Computed values

According to r2SCAN+D3(BJ)-ATM, neutral Hg_Na in orthorhombic HgNa2Br4 (No. 65) (28-atom cell) has a total spin magnetic moment of the cell of 1 Bohr magnetons and a maximum local spin moment of 0.449 Bohr magnetons.
According to PBEsol, orthorhombic Al2Pt3Ni3 (No. 69) has a magnetic moment per atom of 0.13 μB/atom.
According to r2SCAN, a neutral Sn interstitial in CoSn8 (P31m) (27-atom cell) has an average DOS within approximately ±0.4 eV of the Fermi level of 0.440 states/eV per atom.
At the r2SCAN+D3(BJ)+SOC level, a hexagonal PtCaP(11-20) slab (No. 187) (4.0 Å film) shows an average DOS within approximately ±0.2 eV of the Fermi level of 0.659 states/eV per atom.
According to HSE06, the (100) surface of ZnIn2SnSb4 (I-42m) (6.4 Å film) has a computed direct gap E_g,dir of 0.645 eV.
At the PBEsol level, the (110) surface of Sr2CaMg3 (P4/mmm) (11.5 Å film) shows a specific surface energy of 0.56 J/m².
At the HSE12s+SOC level, a rhombohedral Hg2NaRbBr6(11-20) slab (No. 148) (7.1 Å film) (remark: doubtful: it includes the strain energy of another functional's geometry) shows a specific surface energy of 0.03 J/m².
At the MVS level, the (110) surface of RuRhAl2 (Fm-3m) (8.4 Å film) shows a work function Φ of 4.70 eV.
According to r2SCAN, the (10-10) surface of Y3Ir2NiAl3 (P-62m) (17.9 Å film) has an average nearest-neighbor distance ⟨d_NN⟩ of 2.669 Å, a separation of the film's two opposite outermost atomic planes of 16.78 Å and a smallest interatomic separation of 2.541 Å.
According to r2SCAN, neutral v_Al in monoclinic Al2MgBa2As4 (No. 12) (36-atom cell) has a mean outward displacement of first-shell atoms from the defect site of 0.297 Å and a largest host-atom relaxation distance of 1.194 Å.
At the r2SCAN level, rhombohedral GaIn3Rh3 (No. 166) shows a ΔH_f of -0.47 eV/atom.
At the r2SCAN level, triclinic GaIn5Mg4 (No. 2) shows a unit-cell edge length a of 5.386 Å, a unit-cell parameter b of 6.377 Å, a unit-cell parameter c of 7.134 Å, a mass density of 5.448 g cm⁻³, an average nearest-neighbor distance ⟨d_NN⟩ of 3.092 Å and a smallest interatomic separation of 3.074 Å.
At the LDA level, the (001) surface of Al (P4132) (10.4 Å film) shows an average DOS within approximately ±0.2 eV of the Fermi level of 0.423 states/eV per atom.
At the OFR2 level, monoclinic Al3NiCeSi (No. 8) (remark: doubtful: the average over energy may be far from the value at the Fermi level itself, and can even change the other way) shows an average DOS within approximately ±0.4 eV of the Fermi level of 1.251 states/eV per atom.
According to HSE06, a monoclinic FeSrO2Cl(010) slab (No. 12) (7.8 Å film) (remark: not the ground state) has an ionisation energy of 5.60 eV.
According to r2SCAN+rVV10, a tetragonal AuYO(100) slab (No. 129) (9.5 Å film) has a CBM depth below vacuum of 3.45 eV.
According to PBEsol, the (101) surface of EuFe2P2 (I4/mmm) (10.6 Å film) has a magnetic moment per atom of 1.43 μB/atom.
At the optPBE-vdW level, Sb_Rh in rhombohedral RhCoCa3O6 (No. 167) (1 in 4) (remark: doubtful: the run may have ended in a false, metastable or unconverged electronic or spin state) shows an average DOS within approximately ±0.4 eV of the Fermi level of 0.396 states/eV per atom and a spin polarization P close to the Fermi level of -75.31 %.
At the PET-OMat-S (machine-learned potential) level, neutral v_Li in cubic AlIrNbLi (No. 216) (32-atom cell, from the pure elements) shows a formation energy of 0.66 eV.
According to r2SCAN, neutral v_Sc (site 2 of 2) in monoclinic TaTi2Sc3N6 (No. 12) (36-atom cell) has an average DOS within approximately ±0.4 eV of the Fermi level of 0.295 states/eV per atom.
At the r2SCAN level, a monoclinic PdV5(100) slab (No. 12) (13.3 Å film) shows a work function Φ of 3.98 eV.
According to LDA, a thin film exposing the (110) face of PdPtSc2 (about 9 Å thick) has a work function Φ of 3.86 eV.
At the r2SCAN level, trigonal WTaGe (No. 157) shows an average DOS within approximately ±0.4 eV of the Fermi level of 0.376 states/eV per atom.
At the rVV10 level, a 2D form of monoclinic MnPbBr4 (No. 10) (2 layers) shows an ionisation energy of 6.30 eV.